DFT results

PBEsol ΔSCF on r2SCAN geometries predicts that La on Al's site next to Mg on Al's site in α-Al2O3 (R-3c) (charge -1, atom: Mg with 6 O at 1.91 to 2.14 Å, part of the defect) (remark: such values missed their lab check, which had only other elements; the frozen core may make Mg's shifts 10 to 20% too large) has a Mg 2p core-level binding energy shift relative to substitutional Mg on the Al site in charge state -1 of 0.11 eV.

HSE06 ΔSCF on r2SCAN geometries predicts that substitutional rhodium on the magnesium site in B1 MgO (charge +1, atom: Mg with 6 O at 2.07 to 2.15 Å, 4.2 Å from the defect) (remark: such values missed their lab check, which had only other elements; the frozen core may make Mg's shifts 10 to 20% too large) has a Mg 2p core-electron binding energy shift (ΔCEBE) relative to the pristine lattice of 0.41 eV.

r2SCAN ΔSCF gives Mg on Zr's site next to Mg on Zr's site in monoclinic ZrO2 (P21/c) (charge -2, atom: Mg with 7 O at 2.03 to 2.34 Å, part of the defect) (remark: such values missed their lab check, which had only other elements; the frozen core may make Mg's shifts 10 to 20% too large) a Mg 2p core-level binding energy shift relative to substitutional Mg on the Zr site in charge state -2 of 0.20 eV, an initial-state contribution to the Mg 2p core-level shift relative to substitutional Mg on the Zr site in charge state -2 of 0.20 eV and a final-state screening term in ΔEB(Mg 2p) relative to Mg_Zr(q = -2) of 0.00 eV.

PBEsol ΔSCF on r2SCAN geometries gives Mg on Ga's site next to a vacancy of Ga in zinc-blende GaP (F-43m) (charge -2, atom: Mg with 4 P at 2.47 to 2.69 Å, part of the defect) (remark: such values missed their lab check, which had only other elements; one k-point can split like atoms by about 0.3 eV; the frozen core may make Mg's shifts 10 to 20% too large) a Mg 2p core-level binding energy shift relative to substitutional Mg on the Ga site in charge state -1 of 0.58 eV.

r2SCAN ΔSCF predicts that F on N's site next to Mg on Ga's site in wurtzite GaN (P63mc) (charge -1, atom: Mg with 1 F at 1.91 Å and 3 N at 2.00 to 2.02 Å, part of the defect) (remark: such values missed their lab check, which had only other elements; the frozen core may make Mg's shifts 10 to 20% too large) has a Mg 2p core-level binding energy shift relative to substitutional Mg on the Ga site in charge state -1 of 0.64 eV, an initial-state contribution to the Mg 2p core-level shift relative to substitutional Mg on the Ga site in charge state -1 of 0.59 eV and a final-state screening term in ΔEB(Mg 2p) relative to Mg_Ga(q = -1) of 0.05 eV.